* substitution of Si by Mo at the coincidence interface formed by the Si-terminated (111) surface of CoSi2 and the Ta-terminated (0001) surface of WC-type TaN, one solute atom per 0.86 nm², matched at 7:12 surface cells, rotated by 10.9°, TaN strained by -2.2% and -2.2%: r²SCAN (remark: not checked against measurements; an idealized interface, with no sites tried inside the TaN; may depend strongly on the coverage; the conductor would break within itself first) free-surface segregation energy from a substitutional site in bulk CoSi2 (negative if bound) (solute on the CoSi2 fracture surface) -0.31 eV